First-principles data

According to r²SCAN on HSE06 geometries, Rh substituting for Ti in rutile TiO2 (charge +1, spin 1, about Cs symmetry, nucleus: Ti with 6 O at 1.92 to 2.04 Å, 2.99 Å from the atom with the most spin, mean of 2 alike) (remark: hardly checked against measurements for such a metal; in a test radical the isotropic part was over 25% off the all-electron value) has an isotropic HFCC of titanium-47 of 0.85 MHz and a ⁴⁷Ti anisotropic hyperfine coupling b (A∥ = a + 2b) of -0.14 MHz.